Calculated properties

Calculations on ordered Ga0.5Al0.5Se0.5S0.5 in P3m1 ((0001) biaxial strain, ε = -2%) with r²SCAN+D3(BJ) yield a strain normal to the (0001) plane of 1.269 %.
Calculations on MgTiN2 in R-3m ((0001) biaxial strain, ε = +1%) with HSE06 yield a strain normal to the (0001) plane of -0.330 %.
With r2SCAN, we obtain for LaAl2Si2 in P-3m1 (+1% biaxial strain in the (0001) plane) a strain normal to the (0001) plane of -0.782 %.
Calculations on AgCuGa2O4 in P-6m2 ((0001) biaxial strain, ε = -2.4%) with HSE06 yield a strain normal to the (0001) plane of 0.886 %.
With HSE06+D3, we obtain for gamma′-GaSe in R-3m (-3% biaxial strain in the (0001) plane) a strain normal to the (0001) plane of 1.417 %.
With HSE06, we obtain for CsZn2BO3Cl2 in R32 ((0001) biaxial strain, ε = -0.5%) a strain normal to the (0001) plane of 0.633 %.
With r2SCAN, we obtain for SnGe2 in P-3m1 ((0001) biaxial strain, ε = -0.5%) a strain normal to the (0001) plane of 0.198 %.
With r²SCAN+D3(BJ), we obtain for palladium dioxide in P63mc ((0001) biaxial strain, ε = +1.5%) a strain normal to the (0001) plane of -1.970 %.
With r2SCAN, we obtain for YbHgSn in P63mc ((0001) biaxial strain, ε = -2%) a strain normal to the (0001) plane of 1.891 %.
Calculations on In3Ga2As4Sb in R3m (+2% biaxial strain in the (0001) plane) with r2SCAN yield a strain normal to the (0001) plane of -1.023 %.
With r²SCAN+rVV10, we obtain for HfZrNbTe6 in P3m1 ((0001) biaxial strain, ε = -1.6%) a strain normal to the (0001) plane of 0.992 %.
Calculations on zinc sulfide in R3m ((0001) biaxial strain, ε = +4.5%) with HSE06 yield a strain normal to the (0001) plane of -2.571 %.
With r2SCAN, we obtain for ordered In0.5Al0.5Sb in P3m1 ((0001) biaxial strain, ε = -1.5%) a strain normal to the (0001) plane of 0.718 %.
Calculations on PtTiNb2S8 in P3m1 ((0001) biaxial strain, ε = +1.2%) with r²SCAN+D3(BJ) yield a strain normal to the (0001) plane of -0.843 %.
With r²SCAN+D3(BJ), we obtain for Ti2ZrS4Se2 in P3m1 ((0001) biaxial strain, ε = -0.5%) a strain normal to the (0001) plane of 0.240 %.
With r2SCAN, we obtain for GeSn6C in P3m1 ((0001) biaxial strain, ε = -1.2%) a strain normal to the (0001) plane of 0.592 %.